Computed values

Within r2SCAN, an In atom dissolved interstitially in amorphous LaAlO3 (charge q = +3, average of all cells) (remark: a learned potential made the glass) is found to have a Bader charge of In at the transition state of migration of 1.84 e, a total magnetization at the diffusion saddle point of 0.0 Bohr magnetons, a distance from In to its nearest atom at the transition state of migration of 1.96 Å and a strain energy of the amorphous host at the migration saddle point of 6.77 eV.

Within r2SCAN on r2SCAN+rVV10 geometries, a surface In atom (bonded to 5 O, and to Cl of the adsorbate; 1.6 Å below the adsorbate-free surface's top heavy atom) beside reacted HCl (split into Cl (on In) and H (on O)) on fluorinated bixbyite In2O3(111), with 3.4 bridging F per nm² (coverage 0.56 per nm²) (remark: other products may be lower) is found to have an atoms-in-molecules (AIM) charge on In in the ground state of 1.91 e and a Bader charge on core-ionised In, counting the hole's positive charge of 2.31 e.

Within r2SCAN, v(P)–C(P) in zinc blende indium(III) phosphide [F-43m, #216] (charge +2, atom: In with 1 C at 2.17 Å, 2 P at 2.55 Å and 1 In at 3.38 Å, 2.2 Å from the defect) is found to have a QTAIM atomic charge of In in the ground state of 0.83 e and a change in In Bader charge relative to the perfect crystal of 0.01 e.